According to r²SCAN+rVV10, the reaction SiHCl3(g) → SiCl3* + H* (dissociative adsorption; SiCl3 goes to the C atom and H to the Si atom) at an atom of a step's edge and the lower terrace's nearest (bare C and bare Si) on H-precovered 4H-SiC(0001) surface with bilayer steps, bare only where the reaction needs open sites (2.62 nm² surface cell) has a transition-state interatomic distance of the Si–C bond made in the reaction of 3.23 Å, a transition-state interatomic distance of the H–Si bond made in the reaction of 2.13 Å, a transition-state interatomic distance of the Si–H bond broken in the reaction of 1.54 Å and a lower bound on the size of the imaginary frequency along the reaction coordinate at the TS of 114 cm^-1.